First-principles data

formula	symmetry	system	method	remark	result
Ti3CrN4	C2/m	(010) surface, 5.9 Å film	GGA-PBEsol	-	work function Φ 3.7 eV
cubic Laves phase yttrium dialuminide	-	Lu on the Y site (LuY), 1/8 substitution	AM05	doubtful	N(E) within ~0.4 eV of E_F 0.501 states/eV per atom
BiSbS₃	-	neutral Sb antisite on the S site (SbS) (next to 1 Bi and 2 Sb) in a sheet, supercell size: 20 atoms	r2SCAN meta-GGA	-	total magnetization of the cell 1 μ_B; highest spin moment of any atom 0.139 μ_B
trigonal Sn₂SiGe₃	P3m1, trigonal	(112̄0) surface plane, d_slab = 4.2 Å, hydrogen termination	PBE+D3	-	IP 4.7 eV